Calculations on Pt(CH₂)(CH₃)(CO)₂/PtSi(011), Si-terminated, axes b < a < c with rev-vdW-DF2 yield a shortest Pt–Si bond length between adsorbate and surface of 2.46 angstrom, a minimum Pt(ads)-Pt(surf) bond distance of 3.04 angstrom, a shortest C–Si bond length between adsorbate and surface of 1.84 angstrom, a longest Pt–C bond in the adsorbed species of 2.26 angstrom and a C–O bond distance in the adsorbate of 1.15 angstrom.